Calculated properties

crystal	symmetry	functional	remark	lowest zone-center optical phonon frequency (negative if imaginary) [cm-1]
CaCuSbTe3	#11	MACE-MPA-0 (machine-learned potential)	doubtful: it relaxed to a cell whose proportions differ from the given one's by over 8%	34.37
Ag2HgGeSSe3	#8	PET-OMAD-S+D3(BJ) (machine-learned potential)	-	21.69
Fe2AsO	#74	CHGNet 0.3.0 (machine-learned potential)	-	-183.6
V4AuAlSi2	#187	DFT (PBEsol)	-	92.28